First-principles data

Crystal	System	Method	Remark	Result
La-doped wurtzite Ga0.75Sc0.25N with La on 8.33% of cation sites	zero external stress, random alloy modelled by one Ga32Sc12La4N48 SQS	HSE06 on r2SCAN+rVV10 geometries	this method missed its lab check	computed bandgap energy (counting any defect levels) 3.08 eV
β-Si3N4(0001) with 6.0 NH2 and 6.0 NH per nm²	band of the symmetric N-H stretch of hydrogen-bonded NH2 bonded to Si (one mode per cell) at the reacting site after the step N-H* + MoF6 → N-MoF5* + HF, 1.5 nm² cell	DFT (PBEsol)	such values missed their lab check in r2SCAN+rVV10; the product may have lower forms	harmonic frequency ω 3346 cm^-1